Zr2ZnAl(010) [Amm2], 5.0 Å film by DFT (PBEsol) => calculated bandgap energy 0.00 eV
Cu9CoSb2 [P-3m1] by r2SCAN meta-GGA => calculated bandgap energy 0.00 eV
Ba3WO6(010) [C2/m], 6.1 Å film by HSE06 hybrid DFT => calculated bandgap energy 3.57 eV
Hf2TiSe4Te2 [C2/m], 2D sheet, 2 layers by rVV10 => calculated bandgap energy 0.00 eV
chalcopyrite AgGaSe2 [I-42d] by r2SCAN meta-GGA => calculated bandgap energy 0.80 eV; vs measured: band gap = 1.83 eV (chalcopyrite, 300 K)
PbMn2O6(11-20) [P-31m], 7.4 Å film by DFT (PBEsol) (remark: not the ground state) => calculated bandgap energy 0.00 eV
RuRh4Al5(101) [P4/mmm], 8.7 Å film by HSE06 hybrid DFT => calculated bandgap energy 0.00 eV
RhCo2Pt [I-4m2], (100) surface, 5.5 Å film by DFT (PBEsol) => calculated bandgap energy 0.00 eV